Simulation summary

compound	space group	system	functional	remark	result
Tl3Na2Br5	-	(100) thin film, ~13 Å thick, indexed on the ordered crystal's axes	HSE06	-	calculated direct gap E_g,dir 3.600 eV
AlGaMnO4	Cmcm	neutral antisite Al on the Ga sublattice, supercell of 28 atoms	B1WC	not the ground state	calculated largest eigenvalue gap in the neighborhood of the Fermi level 2.290 eV; calculated energy gap between occupied and unoccupied states 2.290 eV; net magnetic moment of the simulation cell (spin only) 20 μ_B; largest atomic spin magnetic moment 4.573 μ_B
SnPtMg2	P4/mmm	Cu substitutional on Pt, on 1 of 8 sublattice sites	sX-LDA	-	density of states within about 0.4 eV of the Fermi energy 0.295 states/eV per atom
K2TlVSe4	I-42m	(100) surface, 7.8 Å film	r2SCAN	-	valence band maximum below the vacuum level 5.73 eV
GeBiGaTe4	C2/m	atomically thin sheet, 2 ML	rVV10	-	valence band maximum below the vacuum level 5.04 eV
ordered HfS1.5Se0.5	-	neutral missing Hf atom (next to 3 S and 3 Se) in a sheet, 36-atom cell, chemical potentials of the pure elements	r²SCAN+rVV10	doubtful: it includes the strain energy of another functional's geometry	formation enthalpy 8.44 eV
hexagonal Mg3BN3	-	Se substitutional on B, Se doping level: 12.5%	r2SCAN	-	a 3.549 Å; lattice constant c 16.13 Å; average distance from the dopant site to its 2 nearest neighbors 1.779 Å; change in average atomic volume 1.519 %
YRh6Si4	P-6m2	-	OFR2	-	density of states within about 0.4 eV of the Fermi energy 0.375 states/eV per atom
ordered Sc0.25In0.25Ga0.5N	C2/m	(010) slab, slab thickness = 4.7 Å	PBEsol	-	calculated bandgap 0.00 eV
BaTeSe2	C2/c	neutral Se vacancy, 32-atom cell, from the pure elements	WC	doubtful: it includes the strain energy of another functional's geometry	formation enthalpy 0.78 eV
AgCo	P-3m1	-	PBEsol+DMFT	-	largest screened d-shell local moment in the paramagnetic phase 1.100 μ_B; instantaneous d-shell moment (maximum over sites) 1.717 μ_B; m*/m_band 2.916
IrCa2Sr	Cmcm	-	LDA	-	formation enthalpy -0.28 eV atom⁻¹
Zn8LaCa3	P3	neutral missing Ca atom (next to 3 Ca, 1 La and 12 Zn), supercell of 36 atoms	r2SCAN	-	density of states within about 0.4 eV of the Fermi energy 0.454 states/eV per atom
ordered Pt2Ge0.5Si0.5	P4/mmm	neutral antisite Pt on the Ge sublattice, supercell of 24 atoms	HSE06	-	density of states within about 0.4 eV of the Fermi energy 0.297 states/eV per atom
SrSiO3	Pm-3m	Sn substitutional on Si, on 1 of 8 sublattice sites	rVV10	doubtful: it includes the strain energy of another functional's geometry	ΔE_sub 2.70 eV
AlGaS2Se	Cm	-	r²SCAN+rVV10	-	formation enthalpy -1.01 eV atom⁻¹